Simulation summary

| compound | symmetry | lab value | method | remark | result |
|---|---|---|---|---|---|
| Cl₄NaPr | P3, no. 143 | - | DFT-HSE06 | 4f levels left out | calculated direct gap Eg^dir 5.83 eV |
| Mg2SiO4 | I-42d | Mg2SiO4 (forsterite, Pnma): band gap = 8.8 eV; Mg2SiO4 (olivine, Pnma): density = 3.2136 g/cm³ (298 K, X-ray diffraction) | DFT-HSE06 | - | calculated direct gap Eg^dir 6.20 eV; crystallographic density Dx 2.97 g/cm3 |
| AsPZn | Pna2₁, no. 33 | - | DFT-HSE06 | - | calculated direct gap Eg^dir 2.13 eV |
| ClP₃Zn₂ | C2/c, no. 15 | - | r2SCAN+rVV10 | - | calculated direct gap Eg^dir 2.18 eV |
| zircon-type BNbO₄ | - | - | r2SCAN+rVV10 | - | calculated direct gap Eg^dir 3.18 eV |
| MgNaP | Pnma, no. 62 | - | DFT-HSE06 | - | calculated direct gap Eg^dir 2.54 eV |
| BaGeP₂S₆ | P2₁, no. 4 | - | DFT-HSE06 | - | calculated direct gap Eg^dir 3.53 eV |
| KLaO₆Zr₂ | Cm, no. 8 | - | DFT-HSE06 | - | calculated direct gap Eg^dir 5.32 eV |